DFT (LDA) run on Mg2SiO4 in Cmc21, Na substituting for Si, 1 in 6 finished: calculated widest gap near the Fermi level = 4.069 eV, calculated gap between filled and empty levels = 0.000 eV; vs measured: undoped Mg2SiO4 (forsterite, Pnma): optical gap = 7.5 eV (single crystal, onset of absorption, possibly excitonic, band gap may be higher, optical transmission)
PET-OMAD-S (machine-learned potential) run on TiTa2C2 in C2/c, no. 15, (110)-oriented surface, 17.7 Å thick film finished: surface energy = 3.7 J/m²
DFT-r2SCAN run on Ag2AlGaS4 in C2, no. 5 finished: energy of mixing from AgGaS2 and AgAlS2 in the I-42d structure = 1.336 meV/atom
vdW-DF-C09 run on Pd3AuP8 in R-3, no. 148, neutral missing Pd atom (v_{Pd}), 24-atom simulation cell, with respect to the elemental phases (remark: doubtful: it includes the strain energy of another functional's geometry) finished: formation energy = 3.9 eV
PET-MAD-S 1.6 (machine-learned potential) run on SbTe5 in P2/m, no. 10, neutral Te antisite on the Sb site (Te_{Sb}), supercell of 48 atoms, under antimony-rich conditions finished: formation energy = 0.3 eV
DFT-HSE06 run on MgAu4CuAl2 in R-3m, no. 166 (remark: doubtful) finished: density of states within about 0.4 eV of the Fermi level = 0.206 states/eV per atom
DFT-r2SCAN run on Ba5Nb4O15 in P-3m1, Ca substituting for Nb (3-fold site), 1 in 4 finished: substitution energy = 7.2 eV
mBEEF run on Ga3AlP3Sb in R3m, no. 160, (11-20)-oriented surface, 9.9 Å thick film finished: electron affinity = 4.3 eV